DFT results

[HSE06 hybrid DFT] cubic diamond (carbon), Al(C)–V(C) center, overall spin moment 1 μB when the defect charge is 0, 2 μB when it is -1: mass-weighted lattice relaxation ΔQ between the 0 and -1 charge states = 0.48 amu^½ Å, largest single-atom relaxation between charge states 0 and -1 = 0.06 Å
[HSE06 hybrid DFT] near-interface H interstitial in the o-HfO₂(100)/a-SiO₂ stack, distance to interface 1 = 1.9 Å, in a-SiO₂, CN(O) = 1 at q = +1, CN(Si) = 1 at q = -1 (remark: one site in one model; its depth differs with its charge; this method missed its lab check; includes rebonding): 1D configuration coordinate offset ΔQ, charge states +1/-1 = 9.4 amu^½ Å